{"compound": "ULa2O6 (uranium lanthanum oxide)", "space_group": "No. 164", "system": "(11-20) slab, thickness t = 5.9 Å", "method": "HISS+SOC", "ionization energy [eV]": 6.8}
{"compound": "In4P3As", "space_group": "P3m1", "system": "(11-20) surface, 8.4 Å film", "method": "GGA-PBEsol", "ionization energy [eV]": 5.3}
{"compound": "SrS3", "space_group": "Aea2", "system": "(100) surface, 16.9 Å film", "method": "rSCAN", "ionization energy [eV]": 4.7}
{"compound": "SrTeO4", "space_group": "No. 13", "system": "(010) slab, thickness t = 18.1 Å", "method": "HSE06", "ionization energy [eV]": 6.6}
{"compound": "Tl3ClBr2", "space_group": "Immm", "system": "(001) surface, 13.7 Å film", "method": "r²SCAN", "ionization energy [eV]": 5.7}
{"compound": "Ba3In2Bi4 intermetallic", "system": "(010)-oriented slab, approximately 7 Å thick, indexed in the ordered unit cell, with Ga on the outermost In sites", "method": "HSE06", "ionization energy [eV]": 3.5}
{"compound": "HgGaSbTe", "space_group": "No. 160", "system": "(11-20) slab, thickness t = 11.1 Å", "method": "r2SCAN+D3(BJ)", "ionization energy [eV]": 4.9}
{"compound": "RaBe2P2 (radium beryllium phosphide)", "space_group": "No. 139", "system": "(100) slab, thickness t = 7.5 Å", "method": "GGA-PBEsol", "ionization energy [eV]": 4.1}
{"compound": "CaAgF3 (calcium silver fluoride)", "space_group": "No. 161", "system": "(11-20) slab, thickness t = 8.9 Å", "method": "r²SCAN", "ionization energy [eV]": 6.0}
{"compound": "Al2O3 (aluminum oxide)", "space_group": "No. 15", "system": "(010) slab, thickness t = 5.7 Å", "method": "r2SCAN+D3(BJ)-ATM", "ionization energy [eV]": 7.3}
{"compound": "alpha-Bi2Te3", "system": "two-dimensional (2D) nanosheet, 3 ML", "measured": "Bi2Te3 (R-3m): ionisation energy = 5.3 eV (photoemission threshold)", "method": "LDA", "ionization energy [eV]": 5.3}
{"compound": "Rb2AsOF5", "space_group": "I4mm", "system": "(100) surface, 11.8 Å film", "method": "N12", "ionization energy [eV]": 6.1}
{"compound": "ilmenite-type ZnSnO3", "system": "(0001) slab, thickness t = 4.7 Å", "method": "r²SCAN", "ionization energy [eV]": 6.9}
{"compound": "Pb3CdSnS5 (lead cadmium tin sulfide)", "space_group": "No. 160", "system": "(11-20) slab, thickness t = 4.1 Å", "method": "vdW-DF2", "ionization energy [eV]": 5.3}
{"compound": "ordered W0.5Mo0.5SSe", "system": "two-dimensional (2D) nanosheet", "method": "GGA-PBEsol", "remark": "doubtful", "ionization energy [eV]": 5.2}
{"compound": "Ag3PTe4", "space_group": "Pmn21", "system": "(100) surface, 8.6 Å film", "method": "SOGGA", "ionization energy [eV]": 4.5}